formula & space group & case & theory & ρλ along the a axis at constant λ [×10⁻¹⁶ Ω m²] & product of bulk resistivity and electron mean free path for current along b, with constant mean free path [×10⁻¹⁶ Ω m²] & ρ₀λ product along c (constant mean free path approximation) [×10⁻¹⁶ Ω m²] & ρλ product (constant mean free path, from the direction-averaged conductivity) [×10⁻¹⁶ Ω m²] \\
\hline
Li2PtH2 & Immm & r2SCAN structure, axes a < b < c & HSE06 & 16.2 & 23.3 & 498 & 28.2 \\